Computed values

Q: What does PBE0-D3(BJ)//ωB97X-D3(BJ) give for gaseous WCp2 (name: bis(cyclopentadienyl)tungsten)?
A: The EA_ad is 0.32 eV.

Task: estimate the PBE0-D3(BJ)//ωB97X-D3(BJ) result for gaseous W(OMe) (name: methoxotungsten) (remark: not checked against measurements; a ground state's spin is unsure; this method's vertical and adiabatic electronic energies are in an impossible order, so at least one is poor).
Answer: EA_ad 0.83 eV

Q: What does B2GP-PLYP-D3(BJ)//ωB97X-D3(BJ) give for gaseous Fe(acac)2 (name: bis(acetylacetonato)iron) (remark: this method's mean absolute error is over its lab check's limit)?
A: The EA_ad is -0.06 eV.

Q: What does ωB97M-V//ωB97X-D3(BJ) give for gaseous Y(tBu)2 (name: bis(tert-butyl)yttrium) (remark: not checked against measurements)?
A: The EA (adiabatic, to the rearranged anion) is 0.85 eV.

Task: estimate the CCSD(T)//ωB97X-D3(BJ) result for gaseous SiCl2(NMe2)2 (name: dichlorobis(dimethylamino)silane) (remark: not checked against measurements; the ion is at best metastable; a dipole-bound anion wouldn't show in this basis).
Answer: EA_ad -0.29 eV